When an O atom (bonded to 2 In and 1 Zn; 3.40 Å from the defect) at interstitial H (charge -1; as H on metal; nearest metals Zn at 1.6 Å, In at 2.4 Å, Ga at 2.9 Å, In at 3.0 Å and In at 3.0 Å) in amorphous indium gallium zinc oxide with an atomic ratio of In:Ga:Zn = 4:1:1 is calculated with LAK on r2SCAN geometries (remark: such values missed their lab check; a learned potential made the glass; usually not the lowest form at this charge), the C_Q(¹⁷O) is 4.87 MHz.
When an O atom (bonded to 3 Ga and 1 Zn; 3.50 Å from the defect) at interstitial H (charge +1; as a hydroxyl; nearest metals Zn at 2.5 Å, Ga at 2.5 Å, Ga at 2.6 Å, Zn at 2.6 Å and Ga at 2.7 Å) in amorphous In-Ga-Zn oxide (In:Ga:Zn = 1:4:1) is calculated with LAK on r2SCAN geometries (remark: such values missed their lab check; a learned potential made the glass), the C_Q(¹⁷O) is -3.24 MHz.
We ran LAK on r2SCAN geometries on an O atom (bonded to 4 Zn; 3.36 Å from the defect) at an O vacancy (charge +2; the missing O was bonded to 2 In and 2 Zn; nearest metals Zn at 2.0 Å, In at 2.4 Å, Zn at 2.6 Å, In at 2.9 Å and Zn at 3.3 Å) in amorphous In-Zn mixed oxide with a molar In-to-Zn ratio of 1:5 (remark: such values missed their lab check; a learned potential made the glass) and found that its C_Q(¹⁷O) is 1.85 MHz.
When an O atom (bonded to 1 In, 1 Ga and 1 Zn; 3.12 Å from the defect) at an O vacancy (charge 0; the missing O was bonded to 1 In, 1 Ga and 1 Zn; nearest metals In at 1.8 Å, Ga at 2.5 Å, Zn at 2.6 Å, Zn at 2.7 Å and In at 3.3 Å) in amorphous indium gallium zinc oxide with an atomic ratio of In:Ga:Zn = 3:2:1 is calculated with HSE06 on r2SCAN geometries (remark: such values missed their lab check; a learned potential made the glass; it may ionize in a larger cell), the C_Q(¹⁷O) is 5.76 MHz.
When an O atom (bonded to 1 In and 2 Ga; 2.90 Å from the defect) at an O vacancy with one H 3.4 Å away (charge -1; as H on metal; the missing O was bonded to 3 In and 1 Ga; the metals nearest to the vacant site are In at 1.5 Å, In at 2.0 Å, Ga at 2.2 Å, In at 3.3 Å and Ga at 3.6 Å) in amorphous In-Ga mixed oxide with a molar In-to-Ga ratio of 1:1 is calculated with r²SCAN (remark: such values missed their lab check; a learned potential made the glass; metals trap two of the electrons, and in HSE06 such forms are almost never as stable as charge +1), the C_Q(¹⁷O) is 4.90 MHz and the quadrupolar asymmetry is 0.22.
We ran LAK on r2SCAN geometries on an O atom (bonded to 1 In and 3 Ga; 2.87 Å from the defect) at an O vacancy holding one H (charge -1; as H on metal; the missing O was bonded to 1 In and 2 Ga; nearest metals Ga at 1.7 Å, Ga at 1.9 Å, In at 2.2 Å, In at 3.2 Å and Ga at 3.5 Å) in amorphous In-Ga mixed oxide with a molar In-to-Ga ratio of 1:2 (remark: such values missed their lab check; a learned potential made the glass; the structure isn't a minimum in HSE06; metals trap two of the electrons, and in HSE06 such forms are almost never as stable as charge +1) and found that its C_Q(¹⁷O) is -1.23 MHz.
We ran r²SCAN on an O atom (bonded to 2 In and 1 Ga; 3.02 Å from the defect) at an O vacancy holding one H (charge +1; as H on metal; the missing O was bonded to 3 Ga; nearest metals Ga at 1.7 Å, Ga at 2.1 Å, Ga at 2.2 Å, Ga at 3.4 Å and Ga at 3.6 Å) in amorphous In-Ga mixed oxide with a molar In-to-Ga ratio of 1:5 (remark: such values missed their lab check; a learned potential made the glass; the structure isn't a minimum in HSE06; the sign means little, as η is near 1) and found that its C_Q(¹⁷O) is 4.69 MHz and its quadrupolar asymmetry is 0.94.
When an O atom (bonded to 2 In and 2 Zn; 3.15 Å from the defect) at an O vacancy with one H 3.0 Å away (charge -1; as H on metal; the missing O was bonded to 1 In and 2 Zn; the metals nearest to the vacant site are In at 1.5 Å, Zn at 1.7 Å, Zn at 2.6 Å, Ga at 3.1 Å and Zn at 3.1 Å) in amorphous indium gallium zinc oxide with an atomic ratio of In:Ga:Zn = 1:1:4 is calculated with r²SCAN (remark: such values missed their lab check; a learned potential made the glass; metals trap two of the electrons, and in HSE06 such forms are almost never as stable as charge +1), the C_Q(¹⁷O) is 2.84 MHz and the quadrupolar asymmetry is 0.51.
When an O atom (bonded to 2 In and 1 Ga; 3.99 Å from the defect) at interstitial H (charge +1; as a hydroxyl; nearest metals In at 2.4 Å, In at 2.4 Å, In at 2.8 Å, In at 2.9 Å and In at 2.9 Å) in amorphous In-Ga oxide (In:Ga = 3:1) is calculated with HSE06 on r2SCAN geometries (remark: such values missed their lab check; a learned potential made the glass; the sign means little, as η is near 1), the C_Q(¹⁷O) is 4.12 MHz.
We ran HSE06 on r2SCAN geometries on an O atom (bonded to 3 In and 1 Zn; 2.78 Å from the defect) at interstitial H (charge -1; as a hydroxyl; nearest metals In at 2.4 Å, In at 2.6 Å, Zn at 2.6 Å, Zn at 2.8 Å and Ga at 2.9 Å) in amorphous InGaZnO₄ quenched at 270 K/ps (remark: such values missed their lab check; a learned potential made the glass; it may ionize in a larger cell; metals trap two of the electrons, and in HSE06 such forms are almost never as stable as charge +1; includes a lasting rearrangement of the glass) and found that its C_Q(¹⁷O) is 4.04 MHz.
When an O atom (bonded to 2 Ga and 2 Zn; 2.85 Å from the defect) at an O vacancy holding one H (charge -1; as H on metal; the missing O was bonded to 3 Ga; nearest metals Ga at 1.6 Å, Ga at 2.1 Å, Ga at 2.2 Å, Zn at 3.2 Å and Ga at 3.6 Å) in amorphous Ga-Zn mixed oxide with a molar Ga-to-Zn ratio of 5:1 is calculated with LAK on r2SCAN geometries (remark: such values missed their lab check; a learned potential made the glass; metals trap two of the electrons), the C_Q(¹⁷O) is 2.73 MHz.
When an O atom (bonded to 3 Ga; 2.89 Å from the defect) at an O vacancy (charge +2; the missing O was bonded to 3 Ga; nearest metals Ga at 2.1 Å, Ga at 2.1 Å, Ga at 2.2 Å, Ga at 3.1 Å and Ga at 3.1 Å) in amorphous Ga2O3 is calculated with LAK on r2SCAN geometries (remark: such values missed their lab check; a learned potential made the glass), the C_Q(¹⁷O) is 5.48 MHz.
When an O atom (bonded to 4 In; 3.29 Å from the defect) at interstitial H (charge -1; as H on metal; nearest metals In at 1.9 Å, In at 2.0 Å, In at 2.9 Å, Zn at 3.1 Å and Zn at 3.4 Å) in amorphous In-Zn mixed oxide with a molar In-to-Zn ratio of 5:1 is calculated with HSE06 on r2SCAN geometries (remark: such values missed their lab check; a learned potential made the glass; usually not the lowest form at this charge), the C_Q(¹⁷O) is 2.90 MHz.
We ran LAK on r2SCAN geometries on an O atom (bonded to 1 In and 3 Zn; 3.79 Å from the defect) at interstitial H (charge -1; as H on metal; nearest metals In at 1.8 Å, Zn at 1.9 Å, Zn at 2.1 Å, In at 2.9 Å and In at 2.9 Å) in amorphous In-Zn mixed oxide with a molar In-to-Zn ratio of 1:2 (remark: such values missed their lab check; a learned potential made the glass; usually not the lowest form at this charge) and found that its C_Q(¹⁷O) is -2.61 MHz.
When an O atom (bonded to 3 In and 1 Zn at 2.03 to 2.41 Å) in amorphous In-Ga-Zn oxide (In:Ga:Zn = 2:1:2) (defect-free, quenched sample 6) is calculated with r2SCAN with semicore states (remark: such values missed their lab check; a learned potential made the glass), the C_Q(¹⁷O) is 2.16 MHz.
When an O atom (bonded to 1 In and 2 Ga; 2.52 Å from the defect) at an O vacancy with one H 2.6 Å away (charge -1; as H on metal; the missing O was bonded to 3 In and 1 Ga; the metals nearest to the vacant site are In at 1.7 Å, Ga at 2.2 Å, In at 2.2 Å, Ga at 2.5 Å and Ga at 3.5 Å) in amorphous In-Ga mixed oxide with a molar In-to-Ga ratio of 2:1 is calculated with r²SCAN (remark: such values missed their lab check; a learned potential made the glass; metals trap two of the electrons, and in HSE06 such forms are almost never as stable as charge +1), the C_Q(¹⁷O) is 6.66 MHz and the quadrupolar asymmetry is 0.27.